DFT results

[r²SCAN] Ba6SrCa2Zn3 (space group Cmm2), (001) biaxial strain, ε_∥ = +3%, ε_⊥ = 0: mean nearest-neighbour (NN) spacing = 3.572 angstrom, shortest Ca–neighbor distance in the first coordination shell = 3.258 angstrom, maximum first-shell bond length around calcium = 3.376 angstrom
[PET-OMat-S+D3(BJ) (machine-learned potential)] SnSi4C5 (space group R3m) (remark: without LO-TO splitting): ω_max(Γ) = 930 cm⁻¹
[r²SCAN] InGa2AlP4 (space group P-4m2), ε_biax = -0.5% in the (001) plane: atomic volume = 21.5 Å^3/atom
[optB88-vdW] LiCuSc2S4 (space group I-42m): elastic stiffness c33 = 59.17 GPa, elastic stiffness c44 = 15.92 GPa, Poisson's ratio (Voigt–Reuss–Hill average) = 0.413, polycrystalline longitudinal elastic wave velocity v_l = 4.948 km/s, polycrystalline shear wave velocity = 1.906 km/s, θ_D from the mean sound velocity = 230.1 K
[PET-OMat-S (machine-learned potential)] SrRhNiGa2 (space group I-4m2): K_0 = 69 GPa
[GGA-PBEsol] LiBa2AgSb2 (space group P-6m2): lowest optical phonon frequency at Γ (imaginary shown as negative) = 55.73 cm⁻¹
[HSE] Ba2CuAgN (space group P4/mmm): calculated energy gap = 0.00 eV
[GGA-PBEsol] MoRuCu (space group I4mm) (remark: without LO-TO splitting): ω_max(Γ) = 243 cm⁻¹
[GGA-PBEsol] InGaSe2 (space group Cm): E_form = -0.45 eV atom⁻¹
[optB88-vdW] NbAl (space group P6_3/mmc): mean density of states in a window of roughly ±0.2 eV centred on E_F = 0.661 states/eV per atom, mean Fermi velocity ⟨v_F⟩ = 4.740 10⁵ m/s
[PET-OMat-S+D3(BJ) (machine-learned potential)] MgGa2SiSb4 (space group I-42m) (remark: doubtful): average κ_L at 300 K = 11.37 W m-1 K-1, basal-plane (⊥ c) lattice thermal conductivity at T = 300 K = 11.79 W m-1 K-1, lattice thermal conductivity parallel to c (300 K) = 10.54 W m-1 K-1, κ_l,avg (300 K, no isotope scattering) = 11.51 W m-1 K-1
[r²SCAN] Cs2NaCdF6 (space group Fm-3m), external pressure of 4 GPa: length of lattice vector a = 8.680 angstrom, ρ = 5.232 g/cc, mean nearest-neighbour (NN) spacing = 2.321 angstrom, ⟨d⟩ from the Cd site to its 6 NNs = 2.121 angstrom
[HSE06+D3(BJ)] HfSSe (space group P3m1), in the unit cell of MoSSe: calculated energy gap = 0.00 eV
[TASK] LaNiO4 (space group P-1), uniaxial [001] strain of +2%: magnetization M = 0.17 μB/atom
[SevenNet-0 (machine-learned potential)] Nb3Ru4Ag (space group I4/mmm): K_0 = 189 GPa
[HSE] Hg4AsP7 (space group P1): polycrystalline shear wave velocity = 2.292 km/s, θ_D from the mean sound velocity = 264.9 K
[HSE12s] SrAgZnSi2 (space group I-4m2): mean density of states in a window of roughly ±0.2 eV centred on E_F = 0.180 states/eV per atom, shear modulus (VRH average) = 52.18 GPa, Hill Young's modulus E_H = 125.2 GPa, elastic stiffness c11 = 133.3 GPa, elastic stiffness c12 = 28.95 GPa, elastic stiffness c13 = 40.17 GPa
[GGA-PBEsol] BaSrWMoO8 (space group I-4): mean clamped-ion dielectric constant = 3.643, static refractive index n(0) averaged over directions = 1.909, linear birefringence (e-ray index minus o-ray index) = 0.002
[AM05] MgHgS2 (space group Pmc2_1): electron effective mass m* = 0.17 mₑ
[LDA] YZrP2 (space group R-3m): atomic volume = 19.4 Å^3/atom
[HSE] PbZn4Se3Te2 (space group R3m), in the unit cell of CdZn4Se3Te2: calculated energy gap = 1.32 eV
[GGA-PBEsol] Al3BN4 (space group P-43m), ε_biax = +0.5% in the (110) plane: static dielectric constant ε_0 = 10.0
[GAM] HgZnSe2 (space group I-42d), external pressure of 4.5 GPa: atomic volume = 26.0 Å^3/atom
[optB86b-vdW] Ru3P2 (space group P-3m1): E_form = -0.44 eV atom⁻¹
[HSEsol] BaIrRhB2 (space group F222): atomic volume = 17.1 Å^3/atom
[GGA-PBEsol] Na3Sr3Zn3Bi2As (space group Imm2): calculated energy gap = 0.15 eV
[r²SCAN] SrGaP (space group P4/nmm) (remark: without LO-TO splitting): ω_max(Γ) = 391 cm⁻¹
[rigid-ion Morse (force field)] LiZn2AlO4 (space group I-42m): K_0 = 141 GPa
[r²SCAN+D4] MgBiO3 (space group R-3), ε_biax = +1% in the (10-10) plane: strain energy per atom = 2.053 meV/atom, avg. in-plane stress (+ = tension) = 2.439 GPa
[r²SCAN] ScInN2 (space group P2/m): ρ = 6.490 g/cc, mean nearest-neighbour (NN) spacing = 2.267 angstrom, length of lattice vector a = 5.577 angstrom, unit cell dimension b = 3.250 angstrom, c = 7.955 angstrom, interaxial angle β in the conventional cell = 90.65 degrees
[HSE06+D3(BJ)] CuAgSe4O10 (space group P-1): largest atomic spin magnetic moment = 0.736 μ_B
[r²SCAN+SOC] Pb5SSe2Te2 (space group R3m) (remark: doubtful: it includes the strain energy of another functional's geometry): E_form = -0.54 eV atom⁻¹